DFT results

Calculations on hole carriers in clinopyroxene CaZnGe2O6 with r2SCAN + spin-orbit coupling (remark: The holes are so heavy that they may hop rather than move in bands, which the calculation assumes) yield a Seebeck coefficient at 300 K (doping 1e+18 per cm³) of 738 μV/K, a Seebeck coefficient at 300 K (doping 1e+19 per cm³) of 540 μV/K, a Seebeck coefficient at 300 K (doping 1e+20 per cm³) of 344 μV/K and a Seebeck coefficient at 300 K (doping 1e+21 per cm³) of 165 μV/K. Calculations on mobile electrons in Al1 Bi2 O6 Sc1 (space group P2_1/c) with HSE06 + spin-orbit coupling yield a Seebeck coefficient at 300 K (doping 1e+18 per cm³) of -525 μV/K, a Seebeck coefficient at 300 K (doping 1e+19 per cm³) of -334 μV/K, a Seebeck coefficient at 300 K (doping 1e+20 per cm³) of -185 μV/K and a Seebeck coefficient at 300 K (doping 1e+21 per cm³) of -101 μV/K.